Computed values

r²SCAN predicts that Mg6AuGa2 (Immm) has an optical dielectric constant (real part, 633 nm) of -9.1 and an imaginary part of the dielectric function at 633 nm of 6.8.
r²SCAN gives YPt2GaAl (I-4m2) an optical dielectric constant (real part, 633 nm) of -12 and an imaginary part of the dielectric function at 633 nm of 10.
r²SCAN gives LaAgAu2Al2 (P-3m1) an optical dielectric constant (real part, 633 nm) of -4.8 and an imaginary part of the dielectric function at 633 nm of 16.
r²SCAN gives ScCoIrAl (F-43m) an optical dielectric constant (real part, 633 nm) of 0.73 and an imaginary part of the dielectric function at 633 nm of 13.